Calculations on interstitial As (As<sub>i</sub>) in Si (in the most stable geometry along its diffusion pathway) with DD-r2SCAN (remark: the same calculation in r2SCAN missed its lab check) yield a charge-state -1 relaxation volume, Fermi level pinned to the valence band edge of 18.4 Å³ and a relaxation volume in charge state -1 with the Fermi level at the conduction band minimum of 21.1 Å³.
With r2SCAN-D4//ωB97X-D3(BJ), we obtain for the electron-induced dipolar dissociation of gaseous Hf(NH<sub>2</sub>)<sub>2</sub> into Hf(NH<sub>2</sub>)⁺ and NH<sub>2</sub>⁻ (remark: not checked against measurements; the spin-orbit correction may lower a closed shell slightly too much) a reaction threshold energy from thermochemistry at 0 K of 9.85 eV.
With RPBE ΔSCF on r2SCAN+rVV10 geometries, we obtain for a surface Mo atom (bonded to 10 Mo, and to C of the adsorbate; level with the adsorbate-free surface's top heavy atom; one of 3 alike) beside the adsorbed product of the step ZnEt* → Zn* + Et* (earlier: ZnEt2 dissociates at its bond to Et) on pristine molybdenum (110) substrate (adsorbed at a surface density of 0.89 × 10¹⁴ per cm²) (remark: its lab check passed, but had no case like this; the product may have lower forms) a Mo 3d5/2 binding energy (referenced to the Fermi level, calibrated to one measured line) of 227.73 eV and a Mo 3d5/2 core-level shift with respect to the substrate line of -0.17 eV.
Calculations on Au on Ag's site in Ag [Fm-3m] with r²SCAN (remark: the same calculation in PBEsol missed its lab check) yield a one third of the trace of the isotropic elastic dipole tensor, Tr(P)/3 (positive if the defect expands the lattice) of 0.1 eV.
Calculations on a Ga atom (bonded to 4 O; 2.49 Å from the defect) at interstitial H (charge -1; as a hydroxyl; nearest metals Zn at 2.3 Å, Ga at 2.3 Å, Ga at 2.5 Å, Ga at 2.6 Å and Zn at 2.9 Å) in InGaZnO<sub>4</sub> with an amorphous structure with LAK on r2SCAN geometries (remark: such values missed their lab check; a learned potential made the glass; it may ionize in a larger cell; metals trap two of the electrons, and in HSE06 such forms are almost never as stable as charge +1; the sign means little, as η is near 1) yield a ⁷¹Ga quadrupolar coupling constant C_Q of 20.0 MHz.
With r2SCAN-D4//ωB97X-D3(BJ), we obtain for electron attachment to an isolated WCl<sub>2</sub>(NH<sub>2</sub>) molecule with dissociation into neutral WCl<sub>2</sub> and the NH<sub>2</sub>⁻ anion (remark: not checked against measurements; a ground state's spin is unsure) a reaction threshold energy from thermochemistry at 0 K of 3.67 eV.
With RPBE-D3//r2SCAN+rVV10, we obtain for SiMe3(NMe2) adsorbed on β-Si3N4(0001) with 6.0 F and 6.0 NH per nm² (intact molecule, surface coverage 0.67 nm^-2) (remark: not checked against measurements) an adsorption energy, defined as E(adsorbate/surface) − E(surface) − E(free adsorbate) of -0.49 eV.
With r2SCAN+rVV10, we obtain for the etch step (*O)3SiH + HF(g) → (*O)2SiHF + *OH (HF breaking the Si-O back bond) on α-cristobalite SiO2(101) with 4.9 Si-H per nm² (1.63 nm² cell) a dipole change Δμ per cell along the outward surface normal (adsorbed-product state minus starting surface) of 0.03 e Å.
With r2SCAN+rVV10, we obtain for the reaction Si-OH + H2 → Si-H + H2O of one molecule with one Si-OH bond in amorphous Si<sub>36</sub>O<sub>75</sub>H<sub>6</sub> cell representing SiO<sub>2</sub> with one OH per six silicon atoms (one site selected for a low-lying product, d(Si–O) = 1.6 Å, ∠Si–O–H = 118°, attacked Si with 4 O neighbors, leaving O with 1 H and 1 Si) (remark: not checked against measurements; the glass is a bond-switching model) a ΔE(free molecule + empty glass → pre-reaction complex) of -0.11 eV.
With r2SCAN+rVV10, we obtain for an isolated slab with 6 metal-atom layers built from bulk ferroelectric Pca21 HfO<sub>2</sub> in the (100) orientation (c as the polar axis, uptake of 1 HCl per surface in a 25 Å² cell) (remark: the same calculation in HSE06 missed its lab check; sensitive to the arrangement of H; the k-mesh can miss a band edge) an E<sub>vac</sub> − E<sub>VBM</sub>(bulk) averaged over both surfaces of 8.49 eV.
Calculations on the transformation of Si(OH)<sub>3</sub>(OCH<sub>2</sub>CH<sub>3</sub>) plus HF into CH<sub>3</sub>CH<sub>2</sub>OH plus SiF(OH)<sub>3</sub> under aqueous conditions (1 molar in pure water, molecules treated as undissociated, explicit solvent omitted) with DLPNO-CCSD(T)/CBS//B3LYP-D4 plus ωB97M-V/SMD solvation (remark: checked against only a few measurements; the continuum hydrates HF too weakly) yield a Gibbs free energy of reaction at 25 °C of -43.8 kJ mol⁻¹.
Calculations on the gas-phase dissociative electron attachment e⁻ + FeCp(CO) → Fe(CO) + Cp⁻ with ωB97M-V//ωB97X-D3(BJ) (remark: not checked against measurements; a ground state's spin is unsure) yield a reaction threshold energy from thermochemistry at 0 K of 2.34 eV.
Calculations on an As substitutional on Mg (AsMg) in MgO (1E20 defects/cc, defect charge +1, free-carrier scattering off) with HSE06 (partly with r2SCAN force constants) + T-matrix and Boltzmann transport (remark: the same calculation in r2SCAN missed its lab check on dopants that give free carriers; the defect's scattering is probably a little low) yield a κ<sub>L</sub> reduction at 300 K of 19 % and an additional thermal resistivity at 300 K of 4.3 m K/kW.
With B2GP-PLYP-D3(BJ)//ωB97X-D3(BJ), we obtain for gaseous Ge(GeH3)Cl3 (name: trichloro(germyl)germane) (remark: not checked against measurements) an AIE of 9.80 eV, a VEA of 0.19 eV, an adiabatic electron affinity EA_ad of 1.40 eV and a VDE of the anion of 3.21 eV.
Calculations on a Si atom (in Cl2Si2; bonded to Cl and Si, and to 2 Si and 2 Ti of the surface; one of 2 alike) of reacted Si2Cl6 (split into Cl2Si2 (on Si and Ti), 3 × Cl (on Ti) and Cl (on Si and Ti)) on bare C54-TiSi2(001) (coverage 0.64 per nm²) with r2SCAN+rVV10 (remark: the thin slab distorts; the surface is metastable, as it has a lower form; other products may be lower) yield a bond distance R(Si–Cl) of 2.06 Å, a Si-Si bond distance of 2.38 Å, a shortest bond length Si-Si (to the surface) of 2.28 Å, a longest bond length Si-Si (to the surface) of 2.50 Å, a minimum adsorbate–substrate bond length d(Si–Ti) of 2.88 Å and a maximum bond length r<sub>max</sub>(Si–Ti_surf) of 2.89 Å.
With transition-state theory with Eckart tunneling on r2SCAN-D4//ωB97X-D3(BJ), we obtain for the gas-phase reaction Ru(tmm)(CO)2 + Si(OH)3(Si(OH)3) → Ru(Si(OH)3)2(tmm)(CO)2 (second reactant: a molecular model of an oxygen vacancy, which is an Si-Si bond; surface modeled: silica; tmm: trimethylenemethane) (remark: not checked against measurements; overstated, as the saddle lies below the reactants) a log10 of the bimolecular rate constant in cm³/(molecule·s) at 100 °C (high-pressure limit) of -13.0, a log10 of the bimolecular rate constant in cm³/(molecule·s) at 200 °C (high-pressure limit) of -13.8, a log10 of the bimolecular rate constant in cm³/(molecule·s) at 300 °C (high-pressure limit) of -14.3 and a log10 of the bimolecular rate constant in cm³/(molecule·s) at 400 °C (high-pressure limit) of -14.7.